Simulation summary

LaNi₂(110)/Sr₂SnS₄(100) interface by r²SCAN+rVV10 → shortest distance across the interface 2.16 Å, interface dipole potential -0.00959 eV
Fd-3m ZnAl2O4(100) on Fd-3m MgAl2O4(100), fit 2 by r²SCAN+rVV10 → shortest distance across the interface 1.91 Å
Al(111)/MgI₂(0001) interface by r²SCAN+rVV10 → shortest distance across the interface 3.73 Å, interface dipole potential 0.272 eV
Zr(0001)/hexagonal BN(0001) interface by r²SCAN+rVV10 → shortest distance across the interface 2.38 Å, interface dipole potential 1.34 eV
Fm-3m NiSi2(111) on Fd-3m C(100), fit 4 by r²SCAN+rVV10 → shortest distance across the interface 1.85 Å
CoPt(001)/SrS(100) interface by r²SCAN+rVV10 → shortest distance across the interface 2.56 Å, interface dipole potential 2.14 eV
Fm-3m Au(100) on F-43m GaN(110), fit 2 by r²SCAN+rVV10 → shortest distance across the interface 2.16 Å, interface dipole potential 0.347 eV
Ag(111)/t-HfO₂(100) interface, coincidence cell 4 by r²SCAN+rVV10 → shortest distance across the interface 2.43 Å, interface dipole potential 0.834 eV
Ti₅Si₄(001)/LiI(100) interface by r²SCAN+rVV10 → shortest distance across the interface 2.64 Å, interface dipole potential 0.0334 eV
In(101)/Cu₃TaSe₄(110) interface by r²SCAN+rVV10 → shortest distance across the interface 2.65 Å, interface dipole potential 0.149 eV
MnPt(101)/AlN(112̄0) interface by r²SCAN+rVV10 → shortest distance across the interface 2.01 Å, interface dipole potential 0.876 eV
HfTe₃(001)/NaCl(100) interface by r²SCAN+rVV10 → shortest distance across the interface 3.43 Å, interface dipole potential -0.0353 eV
C2/m CuAl(10-1) on P63mc GaN(10-10) by r²SCAN+rVV10 → shortest distance across the interface 1.82 Å, interface dipole potential -0.0119 eV
Ag(100)/ZnGa₂O₄(100) interface by r²SCAN+rVV10 → shortest distance across the interface 2.21 Å, interface dipole potential -1.40 eV
Fd-3m ZrW2(110) on Fm-3m PbSe(110) by r²SCAN+rVV10 → shortest distance across the interface 2.56 Å, interface dipole potential 0.0633 eV
Fe₄N(110)/BAs(110) interface by r²SCAN+rVV10 → shortest distance across the interface 2.07 Å, interface dipole potential -0.873 eV
NdSb(100)/SnO₂(100) interface by r²SCAN+rVV10 → shortest distance across the interface 2.37 Å, interface dipole potential -1.88 eV
Zr₃AlN(001)/monoclinic ZrO₂(110) interface by r²SCAN+rVV10 → shortest distance across the interface 2.08 Å, interface dipole potential 1.10 eV
P-3m1 TiSe2(0001) on I-42m Ag2ZnSnS4(110) by r²SCAN+rVV10 → shortest distance across the interface 2.62 Å, interface dipole potential -0.568 eV
tetragonal MoO₂(101)/AgAlTe₂(101) interface by r²SCAN+rVV10 → shortest distance across the interface 1.77 Å, interface dipole potential -1.34 eV
Ru(0001)/Sc₂Te₃(001) interface by r²SCAN+rVV10 → shortest distance across the interface 2.62 Å, interface dipole potential 0.544 eV
Fm-3m Ag(111) on P63mc ZnO(11-20) by r²SCAN+rVV10 → shortest distance across the interface 2.35 Å, interface dipole potential -0.504 eV
P63/mmc PtSb(10-10) on Fm-3m KH(100) by r²SCAN+rVV10 → shortest distance across the interface 1.87 Å, interface dipole potential 1.90 eV
Co₂MnSi(110)/CaZrO₃(001) interface, coincidence cell 2 by r²SCAN+rVV10 → shortest distance across the interface 1.90 Å, interface dipole potential 1.52 eV
PdCoO₂(0001)/AlSb(111)A interface, coincidence cell 3 by r²SCAN+rVV10 → shortest distance across the interface 2.41 Å, interface dipole potential 0.192 eV
NbGe₂(101̄0)/CaS(100) interface by r²SCAN+rVV10 → shortest distance across the interface 2.50 Å, interface dipole potential 1.03 eV
HfRu(100)/SnF₄(001) interface by r²SCAN+rVV10 → shortest distance across the interface 2.11 Å
Ni₃Se₂(101̄1)/LiH(100) interface by r²SCAN+rVV10 → shortest distance across the interface 1.59 Å, interface dipole potential 1.33 eV
NiB(010)/MgO(100) interface by r²SCAN+rVV10 → shortest distance across the interface 2.16 Å, interface dipole potential 2.23 eV
P-6m2 MoP(0001) on R-3c Al2O3(0001), fit 2 by r²SCAN+rVV10 → shortest distance across the interface 2.45 Å, interface dipole potential 0.709 eV
Ru(0001)/BaMoO₄(101) interface by r²SCAN+rVV10 → shortest distance across the interface 2.21 Å, interface dipole potential 3.01 eV
Cu(110)/Cs₂GeF₆(110) interface by r²SCAN+rVV10 → shortest distance across the interface 2.17 Å, interface dipole potential 0.978 eV